Calculated properties

Mn substituting for Mo at the coincidence interface of tetragonal MoSi2(110) with Ti(0001), substituting for Mo 3.4 Å from the interface plane, one solute atom per 0.71 nm², matched at 4:9 surface cells, rotated by 0.1°, Ti strained by 2.8% and 2.5%
functional: r²SCAN
remark: not checked against measurements; an idealized interface, with no sites tried inside the Ti
segregation energy from substitutional solution in the MoSi2 bulk (negative when the solute is bound): -0.22 eV

B substituting for Si at the coincidence interface of tetragonal MoSi2(110) with β-Si3N4(0001), substituting on the most open Si site, one solute atom per 0.53 nm², matched at 3:1 surface cells, rotated by 29.9°, Si3N4 strained by 3.1% and 2.8%
functional: r²SCAN
remark: not checked against measurements; an idealized interface, with no sites tried inside the Si3N4
segregation energy from substitutional solution in the MoSi2 bulk (negative when the solute is bound): -0.23 eV

Mn occupying Si sites at the coincidence-lattice interface of tetragonal MoSi2(110) against Ti-terminated TiN(111), substituting at the Si site of greatest compression, areal density one solute per 0.71 nm², 4:9 cell matching, rotation angle 0.1°, TiN in-plane strains of 0.9% and 0.6%
functional: r²SCAN
remark: not checked against measurements; an idealized interface, with no sites tried inside the TiN
segregation energy from substitutional solution in the MoSi2 bulk (negative when the solute is bound): 0.01 eV

Si substituting for Mo at the (114)[1-10] symmetric tilt grain boundary in C11b MoSi2, one antisite atom per 0.81 nm²
functional: r²SCAN
remark: not checked against measurements
segregation energy at the most stable site, relative to a substitutional site in bulk MoSi2 (negative = favorable segregation): -2.36 eV

Cu in place of Mo at the coincidence heterointerface of tetragonal MoSi2(110) and Si-terminated zinc-blende (3C) SiC(111), substitutional at the most loosely packed Mo site, 0.71 nm² per solute, 4:9 supercell matching, rotation 0.1°, in-plane strain in SiC of -2% and -2.3%
functional: r²SCAN
remark: not checked against measurements; an idealized interface, with no sites tried inside the SiC
segregation energy from substitutional solution in the MoSi2 bulk (negative when the solute is bound): -2.15 eV

S-substituted Si site at the tetragonal MoSi2(110)–bcc Ta(110) coincidence-lattice interface, in place of silicon at 1.2 Å from the interface, solute coverage of one atom per 1.06 nm², 3 surface cells matched to 7, twisted by 24.7°, tantalum under 1.4% and -3.1% strain
functional: r²SCAN
remark: not checked against measurements; an idealized interface, with no sites tried inside the Ta
segregation energy from substitutional solution in the MoSi2 bulk (negative when the solute is bound): -1.07 eV

As_Si substitutional defect at the coincidence-site interface of tetragonal-phase MoSi2(110) and N-terminated WC-structured TaN(0001), substitutional at the most loosely packed Si site, 0.71 nm² per solute, 4:9 supercell matching, rotation 0.1°, in-plane strain in TaN of 2.8% and 2.5%
functional: r²SCAN
remark: not checked against measurements; an idealized interface, with no sites tried inside the TaN
segregation energy from substitutional solution in the MoSi2 bulk (negative when the solute is bound): -0.78 eV

Cl_Si at the coincidence interface of tetragonal MoSi2(110) with wurtzite AlN(000-1) terminated by N, substitutional at the most loosely packed Si site, 0.71 nm² per solute, 4:9 supercell matching, rotation 0.1°, in-plane strain in AlN of -2.8% and -3.1%
functional: r²SCAN
remark: not checked against measurements; an idealized interface, with no sites tried inside the AlN
segregation energy from substitutional solution in the MoSi2 bulk (negative when the solute is bound): -2.51 eV

C-for-Si substitution at the coincidence interface of O-terminated α-quartz SiO2(0001) on tetragonal MoSi2(110), substituting at the Si site of greatest compression, areal density one solute per 1.59 nm², 9:7 cell matching, rotation angle 19°, SiO2 in-plane strains of 4.4% and 4%
functional: r²SCAN
remark: not checked against measurements; an idealized interface, with no sites tried inside the SiO2; the partner has distorted
segregation energy from substitutional solution in the MoSi2 bulk (negative when the solute is bound): 0.65 eV